DFT results

Cs₂KNp₂O₇ (space group No. 4) by r2SCAN -> magnetic moment per atom 0.0 μB per atom
BaZr0.5Ti0.5O3/LaSc0.75Lu0.25O3 on BaSnO3(001) by a dielectric-dependent hybrid+SOC (remark: the hole barrier from the first layer into the second missed its lab check) -> valence band offset (BaZr₀.₅Ti₀.₅O₃ relative to LaSc₀.₇₅Lu₀.₂₅O₃) -0.022 eV
rhombohedral LaAlO₃ (space group No. 167), Sr replacing La paired with Sr replacing La by HSE06 -> binding energy of the complex for (Sr_La–Sr_La)⁻² formed from Sr_La⁻¹ + Sr_La⁻¹ (energy released on pairing) -0.12 eV
SrRhPtGa₂ (space group No. 119) by r2SCAN -> EFG Vzz (Rh) 1.03 ×10²¹ V/m²